Calculated properties

In the lab, the (110) surface of Ta (Im-3m) shows a work function of 4.8 eV (single crystal, (110) face, linear temperature fit extrapolated to 0 K, thermionic emission). When a (1 1 0) slab of α-tantalum (18.6 Å thick film) is calculated with WC, the work function is 4.83 eV.
When a Mg atom occupying an Al lattice site (MgAl) in ordered In0.5Al0.5N [No. 156] (1-in-9 replacement) is calculated with DFT-LDA (remark: doubtful: it includes the strain energy of another functional's geometry), the substitution energy is 2.30 eV.
When a (0 1 0) slab of Ga2AlN3 [No. 44] (4.7 Å thick film) is calculated with HSE06@PBE, the ionization potential is 6.24 eV.
When TaWMo2 [No. 225] is calculated with PET-OMAD-S (machine-learned potential) (remark: without LO-TO splitting), the highest zone-center phonon frequency is 232 cm⁻¹.
When ordered Sn0.2Ge0.8S0.2Te0.8 [No. 8] is calculated with GLLB-SC, the theoretical smallest direct gap is 0.687 eV.
We ran PET-MAD-S 1.6 (machine-learned potential) on Ta2Nb2PN3 [No. 5] and found that its volume is 12.2 Å³ per atom.
When HfWC [P3m1] is calculated with SevenNet-0 (machine-learned potential), the elastic constant C44 is 68.13 GPa, the Poisson's ratio (Hill average) is 0.362, the longitudinal speed of sound in a polycrystal is 4.922 km/s, the transverse speed of sound in a polycrystal is 2.289 km/s and the elastic Debye temperature is 315.8 K.
When Sc2Al3GaN6 [Cm] is calculated with DFT (PBEsol), the volume is 9.5 Å³ per atom.
When an O atom occupying a N lattice site (ON) (next to 6 W) in W2MoN3 [No. 187] (biaxial ε_∥ = +2% on (0001), doping level 1/12) is calculated with DFT (PBEsol), the density of states within about 0.4 eV of the Fermi level is 0.534 states/eV per atom.
We ran SCAN on SnSiGe4C6 [No. 8] and found that its hole mass (harmonic mean over directions) is 0.380 m_e.
We ran DFT (PBEsol) on a (0 1 0) slab of NiCu5 [No. 12] (7.2 Å thick film) (remark: doubtful: it includes the strain energy of another functional's geometry) and found that its surface energy is 1.94 J/m².
We ran DFT (PBE) on Pb7S6Se [No. 12] and found that its elastic Debye temperature is 218.9 K.